m-zirconium oxide, Y–vacancy complex (Y_{Zr}–V_{O}), charge +1, on the O site with 3 Zr at 2.05 to 2.16 Å, atom: Zr with 6 O at 2.04 to 2.16 Å, 2.3 Å from the defect; HSE06 ΔSCF on r2SCAN geometries (remark: such values missed their lab check, which had only other elements); binding-energy shift of the Zr 3d photoemission peak from its position in the defect-free material: 0.38 eV